With DFT (PBEsol), we obtain for the band of the Hf-O stretch of O bonded to Hf and Y (one mode per cell) at the reacting site after the step Y-O-H* + HfCl4 → Y-O-HfCl3* + HCl (earlier: YCp3 binds at O-H and loses Cp as CpH, then H2O replaces the grafted group's Cp with OH, releasing CpH (twice)) on α-cristobalite SiO2(101) with 4.9 single silanols per nm² (1.6 nm² cell) (remark: not checked against measurements; another conformer than in r2SCAN+rVV10; one OH had gained or lost an atom beforehand, which the equation doesn't show; the product may have lower forms; rough, from few k-points) an IR intensity per cell summed over both in-plane directions of 620 km/mol.